We ran r²SCAN on an O atom (bonded to 3 In; 3.40 Å from the defect) at interstitial H (charge -1; as a hydroxyl; nearest metals In at 2.5 Å, Zn at 2.5 Å, In at 2.8 Å, Ga at 2.9 Å and In at 3.0 Å) in low-density amorphous structure of InGaZnO<sub>4</sub> at 4.75 grams per cubic centimetre (remark: such values missed their lab check; a learned potential made the glass; metals trap two of the electrons, and in HSE06 such forms are almost never as stable as charge +1) and found that its ¹⁷O quadrupolar coupling constant C_Q is 5.45 MHz and its asymmetry parameter η of the electric field gradient tensor is 0.58.